First-principles data

Q: What does optB88-vdW//rev-vdW-DF2 give for the reaction Ta((CH3)3CN)(NH)* → Ta((CH3)3CN)* + NH* on N-terminated ε-TaN(10-11) (remark: this method puts whole depositions too far uphill)?
A: The reaction energy (each species adsorbed separately) is 0.20 eV.

Task: estimate the optB88-vdW//rev-vdW-DF2 result for Mo(CH<sub>2</sub>CHCHCH<sub>2</sub>)<sub>2</sub>* dissociation to Mo(CH<sub>2</sub>CHCHCH<sub>2</sub>)(CH<sub>2</sub>CHCHCH)* + H* at the (110) surface of molybdenum (remark: this method puts whole depositions too far uphill).
Answer: reaction energy (each species adsorbed separately) -0.37 eV

Q: What does HSE06-D3(BJ)//r2SCAN+rVV10 give for the reaction O-Zr(C5H5)(NMe2)2* + H → O-Zr(C5H5)(NMe2)* + HNMe2 (ligand's removal by a hydrogen atom; following O-H* + ZrCp(NMe2)3 → O-Zr(C5H5)(NMe2)2* + HNMe2; the grafted Zr is bonded to one O of the surface) on alpha-cristobalite SiO<sub>2</sub> (101) surface, single silanol coverage 4.9 /nm² (slab model with a 1.63 nm² lateral cell) (remark: not checked against measurements; other bonds change too)?
A: The reaction energy (from the separated reactants to the separated products) is -0.80 eV, the reaction energy (from the separated reactants to the adsorbed products, before desorption) is -1.92 eV and the desorption energy of the gaseous product is 1.12 eV.

Q: What does optB88-vdW//rev-vdW-DF2 give for H loss from cyclo[CCCH<sub>2</sub>CH<sub>2</sub>CHCHCH<sub>2</sub>CH<sub>2</sub>]* to the surface, giving cyclo[CCCH<sub>2</sub>CH<sub>2</sub>CHCHCH<sub>2</sub>CH]* + H*, on Ru(0001) (remark: not checked against measurements)?
A: The reaction energy (each species adsorbed separately) is -0.20 eV.

Q: What does optB88-vdW//rev-vdW-DF2 give for the reaction Rh(CH2CHCHCH2)(Cp)* + O* → Rh(cyclo[CCHCHCHCH])(CH2CHCHCH2)* + OH* on Rh(211) (remark: this method puts whole depositions too far uphill)?
A: The reaction energy (each species adsorbed separately) is -1.00 eV.

Q: What does RPBE//r2SCAN+rVV10 give for the reaction AsH2* → AsH* + H* (decomposition of an adsorbed fragment; the group's H moves to a surface Si atom that is bonded to its site, and its As atom bonds to a surface Si atom that is bonded to its site) at neighbouring atoms of two dimers in one row (Si-AsH2 and Si-H) on Si(001)-(2×1) with no spectator adsorbates around the reaction site (slab model with a 2.36 nm² lateral cell) (remark: not checked against measurements; the reference surface isn't in its lowest form)?
A: The reaction energy (to the product, at the best site found) is -1.30 eV.

Q: What does r2SCAN+rVV10 give for the reaction HexSH → SH* + C6H13* (HexSH = hexanethiol) on bare Cu(111) (0.88 nm² cell) (remark: not checked against measurements)?
A: The reaction energy (from the separated reactants to the adsorbed products) is -1.58 eV.

Q: What does HSE06-D3(BJ)//r2SCAN+rVV10 give for the reaction O-H* + HfCp(NMe2)3 → O-Hf(C5H5)(NMe2)2* + HNMe2 (HfCp(NMe2)3 = (cyclopentadienyl)tris(dimethylamido)hafnium) at a full inhibitor layer of aniline (bound by aniline + OH* → C6H6N* + H2O; 4.2 per nm²), less one molecule per cell, on a-HfO<sub>2</sub> (6.7 OH/nm²) (1.19 nm² of surface per supercell) (remark: not checked against measurements; a surface atom is drawn up, over an unknown barrier; one patch of a glass that a learned potential made)?
A: The reaction energy (from the separated reactants to the adsorbed products) is 0.24 eV and the reaction energy (from the separated reactants to the separated products) is 0.26 eV.

Task: estimate the optB88-vdW//r2SCAN+rVV10 result for the reaction MoO2Cl2 → MoOCl2* + O* at a full inhibitor layer of butanal (bound by butanal → C4H7O* + H*; 3.8 per nm²) on clean C54-TiSi<sub>2</sub>(001) surface (1.57 nm² of surface per supercell) (remark: not checked against measurements; other bonds change too; the inhibitors move aside, over an unknown barrier; the slab has a lower form).
Answer: reaction energy (from the separated reactants to the adsorbed products) -2.32 eV

Task: estimate the rev-vdW-DF2 result for SiF(CH<sub>3</sub>)<sub>2</sub>* dissociation to Si(CH<sub>3</sub>)<sub>2</sub>* + F* at the (111) surface of iridium (remark: not checked against measurements).
Answer: reaction energy (each species adsorbed separately) 1.00 eV

Task: estimate the RPBE//r2SCAN+rVV10 result for the etch step *WOCl2 + *Cl → WOCl3(g) (the W is an adatom, and takes Cl from the terrace) on W(110) + 3.5 Cl nm⁻² (terrace) (periodic surface cell, 1.13 nm² in area) (remark: not checked against measurements; the open-shell product is less sure).
Answer: reaction energy (to the separated products) 3.50 eV

Q: What does r2SCAN+rVV10 give for the etch step *OH + *OH → *O + H2O(g) (H2O forming from OH and a neighbouring OH; once the site has reacted with 2 HF) on clean (101) surface of anatase TiO<sub>2</sub> (periodic surface cell, 1.16 nm² in area) (remark: not checked against measurements; other bonds change too; the initial surface may have a lower form)?
A: The reaction energy (to the separated products, at the best site found) is 1.00 eV.

Task: estimate the rev-vdW-DF2//r2SCAN+rVV10 result for the reaction H* + H* → H2(g) (recombinative desorption) at neighbouring atoms of two dimers in one row (Ge-H and Ge-H) on otherwise clean Ge(001)-2×1 having one As atom as dimer partner of the first atom (slab model with a 2.56 nm² lateral cell) (remark: not checked against measurements).
Answer: reaction energy (to the separated products) 0.88 eV, reaction energy (to the adsorbed products, before desorption) 0.83 eV and desorption energy of the gaseous product 0.05 eV